When Ca3IrN3 (space group No. 63) is calculated with r2SCAN meta-GGA, the root-mean-square Fermi velocity is 1.76 10⁵ m/s, the plasma frequency along a is 1.78 eV, the plasma frequency along b is 0.69 eV and the plasma frequency along c is 1.77 eV.
We ran r2SCAN meta-GGA on Li2YScGe2 (space group No. 115) and found that its volume is 19 Å³ per atom.
We ran r2SCAN+rVV10 on the (121) surface of LaC2 (space group Immm) and found that its work function is 2.4 eV.
We ran r2SCAN, with independent particles on rock-salt YSb and found that its film's extinction coefficient k at 365 nm is 1.93 and its film's refractive index n at 365 nm is 2.92.
We ran r2SCAN meta-GGA on LuYCo4 (space group P-3m1) and found that its volume is 15 Å³ per atom.
We ran r2SCAN, Reuss's bound at 300 K on Zn6Mn5Ge3N14 (space group No. 143) and found that its Reuss bulk modulus at 300 K by r2SCAN is 160.0 GPa.
We ran r2SCAN meta-GGA on stannite Cu2ZnGeS4 (space group No. 121) and found that its volume is 19 Å³ per atom.
When the (010) surface of InGa2AlBi2Sb2 (space group Pmm2) is calculated with r2SCAN meta-GGA, the surface energy is 0.5 J/m².
When V5Se2S6 (space group C2/m) is calculated with r2SCAN meta-GGA, the bulk modulus is 71 GPa.
When Sr2GeAs4 (space group No. 122) is calculated with r2SCAN+rVV10, the energy of formation is -0.8 eV per atom.
We ran PBEsol, with HSE06's band energies on WMoSe3S (space group No. 156) (carriers: holes) and found that its hole mobility from full matrix elements, along the best axis is 1200 cm²/(V s), its hole mobility in the basal plane is 1200 cm²/(V s), its hole mobility along c, where the crystal is tetragonal, trigonal or hexagonal is 61 cm²/(V s), its weighted hole mobility, the mobility times the density-of-states mass to the power 3/2 is 570 cm²/(V s), its momentum relaxation time of holes is 260 fs and its size of the Seebeck coefficient with 10¹⁸ holes per cm³, by that model is 420 μV/K.
When TiSCl (space group No. 59) is calculated with r2SCAN+rVV10, the largest atomic moment is 0.52 μB, the magnetisation is 0.00 T, the size of the spin polarisation at Fermi level is 0.00 % and the lead of parallel spins over the best other order is -13 meV per magnetic atom.
When V6Si2O13 (space group No. 2) is calculated with r2SCAN+U (remark: the magnetic order is undecided), the largest atomic moment is 1.48 μB and the magnetisation is 0.00 T.
We ran r2SCAN meta-GGA on SrSc4O6 (space group No. 63) and found that its contrast of the reflectance between polarisations at 633 nm is 22 points, its mean ε2 of the transitions between bands from 800 to 2500 nm is 8.0, its mean absorption of a small sphere in water from 700 to 1350 nm is 28.8 μm² per μm³ and its mean absorption of a small sphere in water from 400 to 700 nm is 20.8 μm² per μm³.
When Ru2GaP (space group No. 4) is calculated with r2SCAN meta-GGA, the energy of formation is -0.5 eV per atom.
We ran BSE on r2SCAN on Cs2Sb2(O2)F10 (space group P2/m) and found that its linear dichroism of the O K edge is 15.44 Mb and its depth of the O K edge's first peak under the conduction band by the Bethe-Salpeter equation is 5.5 eV.
When NiPtP4 (space group P21/c) is calculated with HSE06 hybrid DFT, the calculated least direct gap is 0.89 eV.
When the (110) face of CuHgCdInS4 (space group No. 82) is calculated with r2SCAN+rVV10 (remark: perhaps lowered by a distortion), the surface energy is 1.0 J/m².
We ran r2SCAN with the gap of HSE06, with independent particles on Zr2Ru3SbAs (space group No. 160) (gap: HSE06, wavelength: 365, period: 100, width: 30, height: 150) and found that its film's refractive index n at 365 nm is 3.97 and its film's extinction coefficient k at 365 nm is 2.76.
We ran HSE06 hybrid DFT on BaSrHgSn (space group No. 216) and found that its calculated band gap is 0.4 eV.
We ran HSE06 hybrid DFT on AlVO4 (space group No. 12) (window: 80 245) and found that its strongest infrared line between 80 and 245 cm⁻¹ in HSE06 is 222 cm⁻¹, its strength of the strongest infrared line between 80 and 245 cm⁻¹ in HSE06 is 802 km/mol per formula unit, its strength per volume of all the infrared lines between 80 and 245 cm⁻¹ in HSE06 is 12.63 km/mol per Å³, its share of the strongest infrared line between 80 and 245 cm⁻¹ in the strength of all, in HSE06 is 10 % and its highest vibration at Γ, without the longitudinal shift, in HSE06 is 1023 cm⁻¹.
We ran HSE06 hybrid DFT on BiMgBeO2(AsO4) (space group No. 14) and found that its net moment is 0.0 μB per atom.
When KMoSbO5 (space group No. 14) is calculated with r2SCAN+rVV10, the density is 4.10 g/cm³, the energy above competing phases is 10 meV/atom and the cohesive energy is 5.01 eV/atom.
We ran r2SCAN meta-GGA on MgGeO3 ilmenite (temperature: 300) and found that its lattice thermal conductivity in its best direction at 300 K by the Boltzmann equation in r2SCAN is 18.12 W/(m K), its mean lattice thermal conductivity with one isotope of each element at 300 K by the Boltzmann equation in r2SCAN is 17.45 W/(m K), its share of the heat-carrying phonons' scattering that is by four-phonon collisions at 300 K by the Boltzmann equation in r2SCAN is 2.8 %, its free path beyond which half of the heat is carried at 300 K by the Boltzmann equation in r2SCAN is 66.7 nm, its lattice thermal conductivity along a at 300 K by the Boltzmann equation in r2SCAN is 18.12 W/(m K) and its lattice thermal conductivity along b at 300 K by the Boltzmann equation in r2SCAN is 18.12 W/(m K).
We ran r2SCAN meta-GGA on Ag3Pb2Ge3As6 (space group No. 217) and found that its calculated band gap is 0.6 eV.
When C10H8B2F2 (space group No. 2) is calculated with r2SCAN+D4, the shear modulus is 5 GPa and the Young's modulus is 13 GPa.
We ran r2SCAN meta-GGA on the (0001) face of BeSi6C6 (space group No. 164) and found that its surface energy is 3.3 J/m².
When Gd2W3O12 (space group No. 230) is calculated with r2SCAN meta-GGA, the volume is 20 Å³ per atom.
When CaYSe2 (space group P4/mmm) is calculated with r2SCAN meta-GGA, the density is 4.83 g/cm³, the energy above competing phases is 20 meV/atom, the cohesive energy is 4.96 eV/atom and the states at Fermi level is 0.29 per eV per atom.
We ran BSE on r2SCAN on ordered Sr0.5Ca0.5O2 (space group No. 12) and found that its linear dichroism of the O K edge is 15.66 Mb and its depth of the O K edge's first peak under the conduction band by the Bethe-Salpeter equation is 4.1 eV.
We ran r2SCAN meta-GGA on Co3AlO6 (space group No. 146) and found that its density is 5.67 g/cm³ and its cohesive energy is 5.19 eV/atom.
We ran phonons alone in r2SCAN, at 300 K on KCu2Se2 (space group I4/mmm) (spin-orbit: if heavy) and found that its phonon-limited resistivity at 300 K in r2SCAN, with any correction for spin-orbit coupling is 46.53 μΩ cm and its mean free path of electrons at 300 K in r2SCAN, with any correction for spin-orbit coupling is 5.4 nm.